First-principles data

rVV10 run on monoclinic BiRhI6 (C2, no. 5) (remark: without LO-TO splitting) finished: top optical phonon = 188 cm⁻¹
DFT-PBEsol run on orthorhombic VRh (Cmmm, no. 65), +0.8% uniaxial strain parallel to [001] (remark: without LO-TO splitting) finished: top optical phonon = 311 cm⁻¹
DFT-HSE06 run on Zn2SnSiAs4 (I-42m), at 1.5 GPa (remark: without LO-TO splitting) finished: top optical phonon = 426 cm⁻¹
DFT-PBEsol run on In3Sb2 (P-3m1) (remark: without LO-TO splitting) finished: top optical phonon = 127 cm⁻¹